Crystal, Symmetry, System, Theory, Remark, Result
Al8VMo3N16H8, P63/mmc, -, r2SCAN, -, energy of formation -0.95 eV per atom
KBaTeF, P4/nmm, -, r2SCAN+rVV10, -, bulk modulus 32 GPa
Ba6Ga2TeO12, Fmmm, -, r2SCAN+rVV10, -, volume 15.6 Å³ per atom
(130)-oriented BaCuScSe3 surface, Cmcm, -, r2SCAN, -, ionization potential 4.11 eV
Ni3Be2, I4/mmm, -, r2SCAN, -, calculated band gap 0.00 eV
Hf9Hg5C8, C2/m, face: (1 1 -11), r2SCAN, -, share of the equilibrium shape on {1 1 −11} 16 %
PbPd7BrF15, R3, -, r2SCAN0, -, energy of formation -1.67 eV per atom
ScTi4N4, C2/m, -, PBEsol, -, density 5.05 g/cm³; energy above competing phases 20 meV/atom; states at Fermi level 0.44 per eV per atom
Cu2Cd2Zn5GeS10, C2, -, r2SCAN, -, electronic permittivity by r2SCAN 6.45
Cs2SiCl4, Pnma, -, r2SCAN+rVV10, -, volume 33.5 Å³ per atom
Y6ZrTe7, R-3, -, r2SCAN+rVV10, -, energy of formation -1.41 eV per atom
Pb35Bi2Ti11O72, Pm, -, HSE06, -, calculated band gap 1.04 eV
CuSc4Nb5O20, P2/c, -, r2SCAN, -, bulk modulus 179 GPa
In9RhTe8, R-3, -, r2SCAN+rVV10, -, density 6.99 g/cm³; energy above competing phases 97 meV/atom; cohesive energy 3.11 eV/atom; states at Fermi level 0.26 per eV per atom
Co7PtAs16O48, C2/m, -, r2SCAN+U, -, volume 10.1 Å³ per atom
Mn2Fe5OF2, P2/m, -, r2SCAN, the magnetic order is undecided, net moment 1.43 μB per atom
Li2Zn3S4, P-42m, -, r2SCAN, -, shear modulus 34 GPa; Young's modulus 86 GPa
Ho2ScOsB8, Pmc21, -, r2SCAN, 4f moments left out, net moment 0.00 μB per atom
Ti6CO2, P-31m, -, r2SCAN, -, shear modulus 80 GPa; Young's modulus 212 GPa
YAu3Zn2, Cmmm, -, r2SCAN, -, shear modulus 37 GPa; Young's modulus 100 GPa
Zn3TiGe2O9, P-3, -, r2SCAN+rVV10, -, "density-of-states mass of the electrons 0.83 mₑ; density-of-states mass of the holes 13.60 mₑ; electrons' least distance to the next band, among the states near their edge 0.15 eV; electron mass in the lightest direction 0.64 mₑ; electron mass in the heaviest direction 2.84 mₑ; distance from the electrons' edge to the other spin's 0.00 eV"
TlRhO2(OH)2, P21, -, r2SCAN+rVV10, -, energy of formation -0.98 eV per atom
Cs2BeAlTiO4(AsO4), P21, -, r2SCAN, -, net moment 0.00 μB per atom
RaHgTe2, I4/mcm, -, HSE06, -, calculated band gap 1.15 eV
TiFeIrAl, F-43m, -, HSE06, -, calculated least direct gap 1.76 eV; calculated band gap with spin-orbit coupling 1.55 eV
ordered Sn0.75Ge0.25S2, P2/m, -, r2SCAN+rVV10, -, shear modulus 23 GPa; Young's modulus 57 GPa
TlCo3S5, P21/m, -, r2SCAN+rVV10, -, volume 16.5 Å³ per atom
Ca6NiCu5As6, P-62m, -, HSE06, -, energy of formation -0.92 eV per atom
CsNbF6, R-3, -, r2SCAN, -, energy of formation -3.43 eV per atom
Co3Ni4Al4Si14, R-3m, -, r2SCAN, -, volume 14.1 Å³ per atom
In4Ga2O9, Cmcm, -, HSE06, -, energy of formation -1.72 eV per atom
(10-11)-oriented Cr2WO6 surface, P-31m, -, r2SCAN, -, surface energy 1.60 J/m²